DFT results

We ran r2SCAN+rVV10 on trisilylamine adsorbed on bare Co(0001) (coverage 1.19 × 10¹⁴ cm⁻², molecular state) (remark: at best metastable, as a reacted form is lower in r2SCAN+rVV10) and found that its shortest interfacial Si-Co bond, adsorbate Si to substrate Co is 2.29 Å, its shortest interfacial N-Co bond, adsorbate N to substrate Co is 2.20 Å, its shortest interfacial H-Co bond, adsorbate H to substrate Co is 1.58 Å, its maximum change in Si–H bond length upon adsorption is 0.225 Å and its maximum change in Si–N bond length upon adsorption is 0.057 Å.